Computed values

reaction Ti(CH3)Cl3(g) + 21/2 SiH2Cl2(g) → TiSi2(s) + SiCl3CH3(g) + 6 SiHCl3(g) + 3/2 SiCl2(g) + 15/2 H2(g) by optB88-vdW//rev-vdW-DF2 (remark: this method missed its lab check, putting depositions too far uphill) => electronic reaction energy ΔEr 0.95 eV, reaction free energy ΔG(T = 200 °C, pi = 1 bar for each gas) -1.22 eV, reaction free energy ΔG(T = 300 °C, pi = 1 bar for each gas) -1.60 eV, reaction free energy ΔG(T = 400 °C, pi = 1 bar for each gas) -2.00 eV
reaction Rh(acac)3(g) + 9 HCOOH(g) → Rh(s) + 24 CO(g) + 39/2 H2(g), acac: acetylacetonate by RPBE//rev-vdW-DF2 (remark: this method missed its lab check, putting depositions too far uphill) => electronic reaction energy ΔEr 26.37 eV, reaction free energy ΔG(T = 200 °C, pi = 1 bar for each gas) -1.41 eV, reaction free energy ΔG(T = 300 °C, pi = 1 bar for each gas) -6.09 eV, reaction free energy ΔG(T = 400 °C, pi = 1 bar for each gas) -10.79 eV
reaction IrCp(CO)2(g) + 2 H2O(g) → Ir(s) + 3/4 CpH(g) + 3/4 CO2(g) + 5/2 CO(g) + 9/4 H2(g) by r²SCAN+rVV10//rev-vdW-DF2 (remark: this method missed its lab check, putting depositions too far uphill) => electronic reaction energy ΔEr 2.87 eV, reaction free energy ΔG(T = 200 °C, pi = 1 bar for each gas) 0.31 eV, reaction free energy ΔG(T = 300 °C, pi = 1 bar for each gas) -0.11 eV, reaction free energy ΔG(T = 400 °C, pi = 1 bar for each gas) -0.53 eV
reaction of MoO2I2 gas with 3 CH3OH gas to form solid molybdenum, 3 HCHO(g), 2 H2O(g) and 2 HI(g) by rev-vdW-DF2 (remark: this method missed its lab check, putting depositions too far uphill) => electronic reaction energy ΔEr 4.07 eV, reaction free energy ΔG(T = 200 °C, pi = 1 bar for each gas) 1.65 eV, reaction free energy ΔG(T = 300 °C, pi = 1 bar for each gas) 1.26 eV, reaction free energy ΔG(T = 400 °C, pi = 1 bar for each gas) 0.86 eV
reaction Ru(PhEt)(chd)(g) + 16 O3(g) → Ru(s) + C6H6(g) + 8 CO2(g) + 6 H2(g) + 16 O2(g), PhEt: ethylbenzene, chd: 1,3-cyclohexadiene by RPBE//rev-vdW-DF2 (remark: this method missed its lab check, putting depositions too far uphill) => electronic reaction energy ΔEr -55.17 eV, reaction free energy ΔG(T = 200 °C, pi = 1 bar for each gas) -65.14 eV, reaction free energy ΔG(T = 300 °C, pi = 1 bar for each gas) -67.05 eV, reaction free energy ΔG(T = 400 °C, pi = 1 bar for each gas) -68.93 eV
reaction Ni(CH2CHCH2)Cp(g) + 3 AlH3(N(CH3)3)(g) → NiAl3(s) + 3/2 CpH(g) + 3 N(CH3)3(g) + 4 H2(g) + 1/2 CH4(g) by r²SCAN+rVV10//rev-vdW-DF2 (remark: this method missed its lab check, putting depositions too far uphill) => electronic reaction energy ΔEr -2.29 eV, reaction free energy ΔG(T = 200 °C, pi = 1 bar for each gas) -5.27 eV, reaction free energy ΔG(T = 300 °C, pi = 1 bar for each gas) -5.87 eV, reaction free energy ΔG(T = 400 °C, pi = 1 bar for each gas) -6.46 eV
reaction Ni(CH2CHCH2)2(g) + 2 SiH3CH3(g) → NiSi2(s) + 2 CH3CHCH2(g) + H2(g) + 2 CH4(g) by optB88-vdW//rev-vdW-DF2 (remark: this method missed its lab check, putting depositions too far uphill) => electronic reaction energy ΔEr -3.26 eV, reaction free energy ΔG(T = 200 °C, pi = 1 bar for each gas) -4.18 eV, reaction free energy ΔG(T = 300 °C, pi = 1 bar for each gas) -4.41 eV, reaction free energy ΔG(T = 400 °C, pi = 1 bar for each gas) -4.64 eV
the reaction MoH2Cp2(g) + Si2Cl6(g) + 3 H2(g) → MoSi2(s) + 2 CpH(g) + 6 HCl(g) by r²SCAN+rVV10//rev-vdW-DF2 (remark: this method missed its lab check, putting depositions too far uphill) => electronic reaction energy ΔEr 3.43 eV, reaction free energy ΔG(T = 200 °C, pi = 1 bar for each gas) 1.22 eV, reaction free energy ΔG(T = 300 °C, pi = 1 bar for each gas) 0.75 eV, reaction free energy ΔG(T = 400 °C, pi = 1 bar for each gas) 0.30 eV
the reaction TaCp(CO)4(g) + 3/2 [AlI3]2(g) + 5 H2(g) → Al3Ta(s) + CpH(g) + 4 CO(g) + 9 HI(g) by optB88-vdW//rev-vdW-DF2 (remark: this method missed its lab check, putting depositions too far uphill) => electronic reaction energy ΔEr 13.13 eV, reaction free energy ΔG(T = 200 °C, pi = 1 bar for each gas) 8.06 eV, reaction free energy ΔG(T = 300 °C, pi = 1 bar for each gas) 7.11 eV, reaction free energy ΔG(T = 400 °C, pi = 1 bar for each gas) 6.17 eV